We ran PBE0-D3(BJ)//ωB97X-D3(BJ) on the reaction SiF2(NCO)(g) + e⁻ → SiF(NCO)⁻(g) + F(g) (remark: not checked against measurements) and found that its thermochemical threshold energy at 0 K is 3.74 eV. We ran B2GP-PLYP-D3(BJ)//ωB97X-D3(BJ) on the gas-phase dissociative ionization e⁻ + WCl5(PMe3) → WCl4(PMe3)⁺ + Cl + 2 e⁻ (remark: not checked against measurements) and found that its thermochemical threshold energy at 0 K is 10.03 eV. We ran ωB97M-V//ωB97X-D3(BJ) on the electron-induced cleavage of a free SiCl(OH) molecule into neutral SiCl, the OH⁺ fragment ion and 2 outgoing electrons (remark: not checked against measurements) and found that its thermochemical threshold energy at 0 K is 18.35 eV. We ran ωB97M-V//ωB97X-D3(BJ) on the gas-phase dissociative electron attachment e⁻ + GeMe3I → GeMe2I + CH3⁻ (remark: not checked against measurements) and found that its thermochemical threshold energy at 0 K is 3.28 eV. When the gas-phase ion-pair formation e⁻ + CH2=CMeCOOMe → CH3C(CH2)CO⁺ + OCH3⁻ + e⁻ (parent molecule: methyl methacrylate) is calculated with B2GP-PLYP-D3(BJ)//ωB97X-D3(BJ) (remark: not checked against measurements), the thermochemical threshold energy at 0 K is 9.28 eV. When dissociative electron capture by gaseous ReOCl2 to give ReCl2 + O⁻ is calculated with PBE0-D3(BJ)//ωB97X-D3(BJ) (remark: not checked against measurements), the thermochemical threshold energy at 0 K is 4.91 eV. When gas-phase dissociative attachment (e + RhCl(PF3) → PF3 + RhCl⁻) is calculated with ωB97M-V//ωB97X-D3(BJ) (remark: not checked against measurements; a ground state's spin is unsure; spin-contaminated), the thermochemical threshold energy at 0 K is 0.12 eV. When dissociative electron ionisation of an isolated CF3CF2CH3 molecule giving neutral CF3CF2CH2, H⁺ and 2 outgoing electrons (parent molecule: 1,1,1,2,2-pentafluoropropane) is calculated with r2SCAN-D4//ωB97X-D3(BJ), the thermochemical threshold energy at 0 K is 17.85 eV. We ran PBE0-D3(BJ)//ωB97X-D3(BJ) on the gas-phase dissociative electron attachment e⁻ + C6H5Cl → Ph + Cl⁻ (parent molecule: chlorobenzene) (remark: not checked against measurements) and found that its thermochemical threshold energy at 0 K is 0.62 eV. When dissociative electron ionisation of an isolated BF(NH2) molecule into B(NH2)⁺, atomic fluorine and 2 outgoing electrons is calculated with B2GP-PLYP-D3(BJ)//ωB97X-D3(BJ) (remark: not checked against measurements), the thermochemical threshold energy at 0 K is 14.48 eV. When the gas-phase dissociative ionization e⁻ + nBuOH → CH3CH2CH2CH2O⁺ (rearranged) + H + 2 e⁻ (parent molecule: 1-butanol) is calculated with CCSD(T)//ωB97X-D3(BJ), the thermochemical threshold energy at 0 K is 10.50 eV. We ran ωB97M-V//ωB97X-D3(BJ) on the gas-phase dissociative ionization e⁻ + ZrCl2(OtBu) → ZrCl2⁺ + OtBu + 2 e⁻ (remark: not checked against measurements) and found that its thermochemical threshold energy at 0 K is 12.60 eV. We ran r2SCAN-D4//ωB97X-D3(BJ) on the gas-phase dissociative ionization e⁻ + YCp3 → YCp2⁺ + Cp + 2 e⁻ (remark: not checked against measurements) and found that its thermochemical threshold energy at 0 K is 8.67 eV. When the gas-phase dissociative ionization e⁻ + TiMeCl2 → TiCl2 + CH3⁺ + 2 e⁻ is calculated with B2GP-PLYP-D3(BJ)//ωB97X-D3(BJ) (remark: not checked against measurements), the thermochemical threshold energy at 0 K is 12.23 eV. We ran ωB97M-V//ωB97X-D3(BJ) on the gas-phase dissociative electron attachment e⁻ + HfCpH2 → HfH2 + Cp⁻ (remark: not checked against measurements; spin-contaminated) and found that its thermochemical threshold energy at 0 K is 2.97 eV. When dissociative electron attachment to gas-phase In(SiH3) giving In⁻ + SiH3 is calculated with r2SCAN-D4//ωB97X-D3(BJ) (remark: not checked against measurements; an atom's spin-orbit lowering may be too small), the thermochemical threshold energy at 0 K is 1.47 eV.